DFT results

| compound | space group | functional | result |
|---|---|---|---|
| Ce4Ni6Al23 | C2/m | r2SCAN | density of states at the Fermi level 0.43 per eV per atom |
| KAmSe4 | P4/nbm | r²SCAN+rVV10 | average partial charge on potassium by Bader partitioning 0.81 e; average partial charge on americium by Bader partitioning 1.59 e; average partial charge on selenium by Bader partitioning -0.60 e |
| wurtzite mercury(II) telluride | P63mc | r²SCAN+rVV10 | interband contribution to ε2 at 3 eV 13; interband contribution to ε2 at 5 eV 4.2 |
| MgCrN2 | Pna21 | r2SCAN | saturation magnetization 0.50 T; spin polarization P at the Fermi energy 100 % |
| Sr2Rh2Sn | Fdd2 | r2SCAN | dNN(Rh–Sn) 2.60 Å; dNN(Sr–Rh) 3.18 Å |
| ZrFeAs | I4/mmm | r2SCAN | local magnetic moment on Zr -0.10 Bohr magnetons; local magnetic moment on Fe 2.69 Bohr magnetons |
| Nb5MoSb2 | P-4m2 | r2SCAN | plasma energy 3.25 eV; square root of the mean-square Fermi velocity 4.41 ×10⁵ m/s; bulk resistivity × electron mean free path 21.0 ×10⁻¹⁶ Ω m²; minimum plasma frequency 3.10 eV; largest intraband plasma frequency 3.53 eV; ρλ product along the best axis 18.1 ×10⁻¹⁶ Ω m² |
| ThSbTe | P4/nmm | r²SCAN+rVV10 | plasma energy 4.20 eV; square root of the mean-square Fermi velocity 7.02 ×10⁵ m/s; bulk resistivity × electron mean free path 22.0 ×10⁻¹⁶ Ω m²; minimum plasma frequency 1.03 eV; largest intraband plasma frequency 5.09 eV; ρλ product along the best axis 15.4 ×10⁻¹⁶ Ω m² |
| TmRu3B2 | P6/mmm | r2SCAN | reflectance at a wavelength of 450 nm 44 %; reflectance at a wavelength of 550 nm 44 %; reflectance at a wavelength of 633 nm 63 %; reflectance at a wavelength of 650 nm 65 % |
| RbBiNiCl6 | P312 | r²SCAN+U+rVV10 | net magnetization 0.2 μB per atom |
| CdInGaTeSe3 | P1 | r²SCAN+rVV10 | centre of gravity of the occupied Ga 4s states with respect to the top of the valence band -6.92 eV; Ga 4p orbital occupancy per atom 1.8; Te 5s orbital occupancy per atom 1.7; centre of gravity of the occupied Te 5s states with respect to the top of the valence band -10.38 eV; Te 5p orbital occupancy per atom 4.4; centre of gravity of the occupied Te 5p states with respect to the top of the valence band -1.75 eV |
| ScMg2In | Amm2 | r2SCAN | interband contribution to ε2 at 0.5 eV 72; interband contribution to ε2 at 0.75 eV 39; interband contribution to ε2 at 1 eV 28; interband contribution to ε2 at 1.25 eV 29; interband contribution to ε2 at 1.5 eV 28; interband contribution to ε2 at 2 eV 20 |
| Gd2O2(CO3) | Ama2 | r2SCAN | electric field gradient (EFG) Vzz at gadolinium nuclei -7.00 ×10²¹ V/m²; EFG asymmetry parameter η at the Gd site 0.33; absolute value of the nuclear quadrupole coupling constant of gadolinium 215 MHz; highest pure quadrupole resonance frequency of gadolinium 109 MHz; electric field gradient (EFG) Vzz at carbon nuclei 2.92 ×10²¹ V/m²; EFG asymmetry parameter η at the C site 0.17 |
| NaAu(IO3)4 | P21/c | r2SCAN | E_form -0.4 eV per atom |
| Hf5NbIn2 | I4/mmm | r2SCAN | plasma energy 3.70 eV; square root of the mean-square Fermi velocity 4.00 ×10⁵ m/s; bulk resistivity × electron mean free path 15.9 ×10⁻¹⁶ Ω m²; minimum plasma frequency 3.46 eV; largest intraband plasma frequency 3.81 eV; ρλ product along the best axis 14.3 ×10⁻¹⁶ Ω m² |
| Gd3SiSe2 | Immm | r²SCAN+rVV10 | atomic volume 25 Å³ per atom |